Calculations on Al₂InGa₃Sb₆ (space group C2) with r²SCAN (remark: doubtful: it includes the strain energy of another functional's geometry) yield an excess enthalpy over a mechanical mixture of C222 InGaSb₂ and C222 AlGaSb₂ of -0.799 meV per atom.